Li7NOTe (#46); r2SCAN meta-GGA; E_f -1.08 eV atom⁻¹